Calculated properties

dissociation of adsorbed CoH(PF3)4 into adsorbed CoH(PF3)3 and PF3 on Si-terminated CoSi2(111) with 6.1 preadsorbed Co atoms per nm², in-plane cell area 1.49 nm²
functional: rev-vdW-DF2
remark: this method missed its lab check on clean surfaces' barriers; an adsorbed state may be short-lived; the program warned about an electronic state; no saddle, as the path falls straight to the products; further bonds break past the saddle; the top lies below the separated reactants or products
energy barrier of the proposed pathway from the adsorbed reactant: -0.01 eV

MoF4* → MoF3* + F* on Si-terminated Mo3Si(110) with 17.7 Si/nm² preadsorbed, in-plane cell area 1.35 nm²
functional: optB88-vdW//rev-vdW-DF2
remark: the same calculation in rev-vdW-DF2 missed its lab check on clean surfaces' barriers; the surface itself rearranges; the search may have missed a lower arrangement of the layer; no saddle, as the path falls straight to the products; the top lies below the separated reactants or products
energy barrier of the proposed pathway from the adsorbed reactant: -0.18 eV

reaction Cu(acac)2* → Cu(acac)* + acac* on Al/Cu-terminated θ-CuAl2(101), acac: acetylacetonate
functional: RPBE//rev-vdW-DF2
remark: it probably has a faster way to split; no saddle was found on the path; further bonds break past the saddle
energy barrier of the proposed pathway from the adsorbed reactant: 0.00 eV
highest energy on the proposed pathway, relative to the vapor-phase reactant: -2.16 eV

reaction NiCp(NO)* → Ni(NO)* + (Cp)* on Ni/Si-terminated NiSi(010) (axes b < a < c)
functional: optB88-vdW//rev-vdW-DF2
remark: the same calculation in rev-vdW-DF2 missed its lab check; no saddle, and the path may rise further
energy barrier of the proposed pathway from the adsorbed reactant: 0.82 eV
highest energy on the proposed pathway, relative to the vapor-phase reactant: -2.12 eV

reaction Mo(CH2CHCH2)Cp(CO)2* → Mo(cyclo[CCHCHCHCH])(CH2CHCH2)(CO)2* + H* on Mo(321) precovered with 10.8 NH per nm², in-plane cell area 1.67 nm²
functional: RPBE//rev-vdW-DF2
remark: an adsorbed state may be short-lived; it may split as it lands; the barrier may be far too high, as the top wasn't joined to the reactant; no saddle, as the path falls straight to the products; the reactant is unbound in this method, so this means little
energy barrier of the proposed pathway from the adsorbed reactant: 1.73 eV

reaction SiClN(C(CH3)(NCH3))(CH3)* → SiN(C(CH3)(NCH3))(CH3)* + Cl* on Sc/Si-terminated ScSi(010) (axes c < a < b)
functional: optB88-vdW//rev-vdW-DF2
remark: the same calculation in rev-vdW-DF2 missed its lab check; no saddle was found on the path
energy barrier of the proposed pathway from the adsorbed reactant: 0.00 eV

MoBr4* → MoBr3* + Br* on the Si-terminated Mo5Si3(110) surface
functional: optB88-vdW//rev-vdW-DF2
remark: the same calculation in rev-vdW-DF2 missed its lab check; it probably has a faster way to split; no saddle was found on the path
energy barrier of the proposed pathway from the adsorbed reactant: 0.41 eV
highest energy on the proposed pathway, relative to the vapor-phase reactant: -2.72 eV

surface reaction SiH2I_ads → SiH2_ads + I_ads on Ti5Si3(0001), Si/Ti termination
functional: RPBE//rev-vdW-DF2
remark: the program warned about an electronic state; a lower path, on which other bonds change too, may exist; a much lower path may exist; no saddle was found on the path
energy barrier of the proposed pathway from the adsorbed reactant: 1.02 eV

the reaction SiH3N(CH3)2* → N(CH3)2* + SiH3* on Si-terminated C54-TiSi2(111) precovered with 8.8 CH3 per nm², 1.36 nm² cell
functional: optB88-vdW//rev-vdW-DF2
remark: the same calculation in rev-vdW-DF2 missed its lab check on clean surfaces' barriers; the surface itself rearranges; an adsorbed state may be short-lived; it may split as it lands; the barrier may be far too high, as the path may not begin at the reactant's lowest pose; the layer rearranges into a higher form than its reference, and a lower one may exist; may include a further rebuilding of the surface; the barrier may be far too high, as the top wasn't joined to the reactant; no saddle, as the path falls straight to the products
energy barrier of the proposed pathway from the adsorbed reactant: 2.44 eV

WCl_ad → W_ad + Cl_ad on WSi2(112) (tetragonal, Si termination, preadsorbed O at 14.5 nm⁻²), in-plane cell area 1.24 nm²
functional: optB88-vdW//rev-vdW-DF2
remark: the same calculation in rev-vdW-DF2 missed its lab check on clean surfaces' barriers; the surface itself rearranges; the layer rearranges into a higher form than its reference, and a lower one may exist; the layer has a lower arrangement that the search missed; the barrier may be too high, as the path starts above the reactants' lowest state; may include a further rebuilding of the surface; no saddle, and the path may rise further
energy barrier of the proposed pathway from the adsorbed reactant: 0.98 eV

PtCl2(CO)2* → PtCl(CO)2* + Cl* on Si-terminated PtSi(011) (b < a < c) with 5.7 I nm⁻² preadsorbed, in-plane cell area 1.58 nm²
functional: rev-vdW-DF2
remark: this method missed its lab check on clean surfaces' barriers; the surface itself rearranges; it may split as it lands; the barrier may be far too high, as the top wasn't joined to the reactant; no saddle, as the path falls straight to the products
energy barrier of the proposed pathway from the adsorbed reactant: 0.72 eV

the reaction Ru(PhEt)(chd)* → Ru(PhEt)* + chd* on Ru(10-15) precovered with 5.9 CO per nm², 1.69 nm² cell, PhEt: ethylbenzene, chd: 1,3-cyclohexadiene
functional: RPBE//rev-vdW-DF2
remark: a bond is so stretched that an adsorbate may be little more than its pieces; an adsorbate's ring lies on the surface, and has nearly left its metal; the barrier may be far too high, as the path may not begin at the reactant's lowest pose; the barrier may be far too high, as the top wasn't joined to the reactant; no saddle, as the path falls straight to the products; the reactant is unbound in this method, so this means little
energy barrier of the proposed pathway from the adsorbed reactant: 0.42 eV

decomposition of MoF5* to MoF4* + F* over silicon-terminated tetragonal MoSi2(112) with preadsorbed molybdenum (19.4 atoms/nm²), in-plane cell area 1.24 nm²
functional: optB88-vdW//rev-vdW-DF2
remark: the same calculation in rev-vdW-DF2 missed its lab check on clean surfaces' barriers; the surface itself rearranges; an adsorbed state may be short-lived; it may split as it lands; the barrier may be far too high, as the top wasn't joined to the reactant; no saddle, as the path falls straight to the products; further bonds break past the saddle
energy barrier of the proposed pathway from the adsorbed reactant: 0.53 eV

surface reaction HCO_ads → CO_ads + H_ads on HfN(100), Hf/N termination
functional: r²SCAN+rVV10//rev-vdW-DF2
remark: the same calculation in rev-vdW-DF2 missed its lab check; no saddle was found on the path
energy barrier of the proposed pathway from the adsorbed reactant: 0.88 eV

reaction Al(CH3CH(CH2)CH3)2Cl* → Al(CH3CH(CH2)CH3)Cl* + CH3CH(CH2)CH3* on Al/Cu-terminated η2-CuAl(001) (axes b < c < a)
functional: rev-vdW-DF2
remark: this method missed its lab check; no saddle was found on the path
energy barrier of the proposed pathway from the adsorbed reactant: 0.15 eV
highest energy on the proposed pathway, relative to the vapor-phase reactant: -1.81 eV

Ni(CO)4* → Ni(CO)3* + CO* over Ni-terminated δ-Ni2Si (100) (b < a < c)
functional: rev-vdW-DF2
remark: this method missed its lab check; it probably has a faster way to split; no saddle, as the path falls straight to the products
energy barrier of the proposed pathway from the adsorbed reactant: 0.08 eV
highest energy on the proposed pathway, relative to the vapor-phase reactant: -1.94 eV

reaction Al(N(CH3)2)2(Me-amd)* → Al(N(CH3)2)(Me-amd)* + N(CH3)2* on Al-terminated NiAl(100), Me-amd: N,N'-dimethylacetamidinate
functional: optB88-vdW//rev-vdW-DF2
remark: the same calculation in rev-vdW-DF2 missed its lab check; the barrier may be far too high, as the path may not begin at the reactant's lowest pose; no saddle, as the path falls straight to the products
energy barrier of the proposed pathway from the adsorbed reactant: 0.75 eV
highest energy on the proposed pathway, relative to the vapor-phase reactant: -3.42 eV

the reaction Sc(Me-amd)Cp2* → Sc(Me-amd)(Cp)* + (Cp)* on Al/Sc-terminated Al3Sc(111), Me-amd: N,N'-dimethylacetamidinate
functional: optB88-vdW//rev-vdW-DF2
remark: the same calculation in rev-vdW-DF2 missed its lab check; no saddle, as the path falls straight to the products
energy barrier of the proposed pathway from the adsorbed reactant: 0.11 eV
highest energy on the proposed pathway, relative to the vapor-phase reactant: -1.21 eV

dissociation of adsorbed Al(CH3)2 into adsorbed Al(CH3) and CH3 on mixed Al/Co-terminated CoAl(110) precovered with 14.3 aluminum atoms per nm², in-plane cell area 0.91 nm²
functional: RPBE//rev-vdW-DF2
remark: an adsorbed state may be short-lived; no saddle, as the path falls straight to the products; the top lies below the separated reactants or products
energy barrier of the proposed pathway from the adsorbed reactant: -0.01 eV

the reaction IrCp(CO)2* → IrCp(CO)* + CO* on Ir(100)
functional: r²SCAN+rVV10//rev-vdW-DF2
remark: the same calculation in rev-vdW-DF2 missed its lab check; an adsorbate's ring lies on the surface, and has nearly left its metal; it probably has a faster way to split; no saddle, as the path falls straight to the products
energy barrier of the proposed pathway from the adsorbed reactant: 0.06 eV

reaction Al(CH3)2Cl* → Al(CH3)2* + Cl* on Al/Ir-terminated IrAl(110) precovered with 7.8 Cl per nm², in-plane cell area 1.02 nm²
functional: RPBE//rev-vdW-DF2
remark: the surface itself rearranges; the layer rearranges into a higher form than its reference, and a lower one may exist; an adsorbed state may be short-lived; it may split as it lands; no saddle was found on the path; the reactant is unbound in this method, so this means little
energy barrier of the proposed pathway from the adsorbed reactant: 1.18 eV